Compound  Symmetry  Case  Functional  Cell volume per atom [Å^3/atom]
Ca2Au4GaGe3  P-4m2  at 4 GPa  DFT-PBEsol  19.2
HfTa₂VC₃  R3m  -  DFT-PBEsol  11.9